We ran DFT (PBEsol) on monoclinic ordered Hg₀.₅Zn₀.₅S (Cm) (-1.5% biaxial strain in the (010) plane) and found that its E_strain is 3.317 meV per atom and its avg. in-plane stress (+ = tension) is -1.490 GPa.
When ZrOS (P213) is calculated with DFT (PBEsol) (remark: without LO-TO splitting), the highest optical phonon frequency at Γ is 584 1/cm.
We ran HSE06@PBE on tetragonal Mg1 O2 Sn1 (P4/nmm) and found that its calculated bandgap is 2.17 eV.
When tetragonal Cu2 Hg3 Pt3 (P4mm) (+0.5% biaxial strain in the (001) plane) is calculated with DFT (PBEsol), the εzz (z normal to the (001) plane) is -0.768 %.